- (2×2)-O_hcp/Ru(0001) at θ_O = 0.25, adsorbed product of the step H2S → SH* + H* (H2S dissociates at a bond to H), at a coverage of 0.99/nm²: r2SCAN on r2SCAN+rVV10 geometries (remark: the product may have lower forms) work function with the adsorbate 4.95 eV